DFT results

CuNiSr₂As₂ [#187] | DFT-LDA | mean atomic volume 21 A^3/atom
Pd₂W [#139] | DFT (PBEsol) (remark: without LO-TO splitting) | top zone-centre optical mode 219 1/cm
InRuMg [#47] | PET-OMat-S (machine-learned potential) | ΔEf 0.0 eV/atom
Zn₂Ni₂Ca [#139] | DFT (PBEsol) | bulk elastic modulus 93 GPa
AgV₃ [#65] | MS-B86bl | DOS near EF (about ±0.2 eV) 1.085 states/eV per atom | ⟨vF⟩ 2.761 10⁵ m/s
SnCl3Br [Pmn21] | rVV10 (remark: without LO-TO splitting) | top zone-centre optical mode 357 1/cm
Al₂CO [#115] | PET-OMat-S (machine-learned potential) | elastic constant C44 141.1 GPa | Poisson's ratio (Voigt–Reuss–Hill average) 0.222 | longitudinal sound velocity vl (polycrystalline) 9.758 km s⁻¹ | isotropic aggregate VS 5.831 km s⁻¹ | θD^el 855.9 K
TiSiO₄ [#82], -1.5% biaxial strain parallel to (001) | DFT-LDA (remark: doubtful: the cell's symmetry or starting geometry may have kept it from a lower structure) | mean atomic volume 20 A^3/atom
CaAu₂GeSe₂Te₂ [#5] | rev-vdW-DF2 (remark: doubtful: it relaxed to a cell whose proportions differ from the given one's by over 8%) | ΔEf -0.4 eV/atom
ordered Sn₀.₅Ge₀.₄Si₀.₁ [#82] | DFT-LDA | ΔEf 0.1 eV/atom
AgLa₂Si [#225] | WC | DOS near EF (about ±0.2 eV) 0.978 states/eV per atom | ⟨vF⟩ 2.461 10⁵ m/s
PdTl₂ClBr₃ [#38] | MACE-MPA-0 (machine-learned potential) | ΔEf -0.9 eV/atom
SrAg2SiS3Se [P1], on the lattice of BaAg2SiS3Se | PET-OMAD-S (machine-learned potential) (remark: without LO-TO splitting) | top zone-centre optical mode 490 1/cm
PbPt₅ [#65], at the lattice parameters of Pt₅Ga | WC | theoretical E_gap 0.0 eV
AuScCa₂O₆ [#225] | RPA@r²SCAN | ΔEf -2.1 eV/atom
TlV₂ [#139] | DFT (PBEsol) | mean atomic volume 16 A^3/atom
ordered Zn₀.₅Hg₀.₅Te [#156] | WC | mean atomic volume 32 A^3/atom
Zn₂LaMg₂ [#139], -3% biaxial strain parallel to (110) | vdW-DF2 (remark: doubtful: the differences between the cells may be largely numerical noise or rounding; without LO-TO splitting) | top zone-centre optical mode 312 1/cm
TiO₂ [#31], at the lattice parameters of HfO₂ | HSE06 hybrid DFT | theoretical E_gap 3.3 eV; vs experiment: unstrained TiO2 (phase not stated): band gap = 3.0 eV (298 K)
PtNb₂ [#140], +0.8% biaxial strain parallel to (001) | HISS+SOC | DOS near EF (about ±0.2 eV) 0.544 states/eV per atom | strain energy Es 3.571 meV/atom | average in-plane normal stress (+ tensile, − compressive) 4.069 GPa
TaPt8 [I4/mmm], -0.8% uniaxial strain along [100] | vdW-DF2 | DOS near EF (about ±0.2 eV) 1.020 states/eV per atom | strain energy Es 0.555 meV/atom | σ (uniaxial, tension positive) -1.196 GPa
Ti₂Ge₂O₇ [#12] | DFT-LDA (remark: doubtful: it includes the strain energy of another functional's geometry) | ΔEf -2.5 eV/atom
ordered BeHgSe₀.₅S₁.₅ [#6] | r2SCAN meta-GGA | average nearest-neighbor distance around S (CN = 2) 2.139 angstrom | average nearest-neighbor distance around Se (CN = 2) 2.265 angstrom
ordered Hf₀.₂₅Zr₀.₇₅S₀.₂₅Se₁.₇₅ [#156] | HSE06+D3(BJ) | average electron effective mass 0.46 m₀